First-principles data

Q: What does DD-PBE0 on HSE06 geometries give for the complex formed by substitutional Pt and substitutional C in Si-I (charge -1, spin 1/2, about Cs symmetry, nucleus: Pt with 1 C at 2.19 Å and 3 Si at 2.34 to 2.40 Å, part of the defect and with the most spin) (remark: transition-metal guests' couplings missed their lab check; the orbital term is left out, and may be large)?
A: The axial component (A∥ − A_iso)/2 of the ¹⁹⁵Pt hyperfine tensor is 215 MHz.